Task: estimate the r2SCAN result for CsIBr₂ (cesium dibromoiodide) in R3̄m.
Answer: ΔEf -1.3 eV atom⁻¹